Computed values

crystal	space group	case	method	remark	work function [eV]	measured
Fe₃Pt₂Ni (100)	C2/m	12.8 Å thick layer	r²SCAN	-	4.94	-
SrGaBi (110)	Pnma	8.4 Å thick layer	HISS+SOC	-	3.43	-
CaTi₂Ir₂ (100)	I4/mmm	6.3 Å thick layer	r2SCAN+SOC	-	3.81	-
Te	Pm-3m	(001) surface, 9.7 Å film	LDA	doubtful	4.62	Te (amorphous): work function = 4.95 eV
NbCu2	P6/mmm	(11-20) surface, 10.6 Å film	HSE06	doubtful	4.56	-
Sc4Ir2Rh	R-3m	(0001) surface, 21.9 Å film	OFR2	-	2.83	-
Sc₂Ni₃Zn (101̄0)	P6₃/mmc	8.6 Å thick layer	r²SCAN	-	3.48	-
Co₂PtNi₃ (010)	Amm2	5.1 Å thick layer	PBEsol	-	4.81	-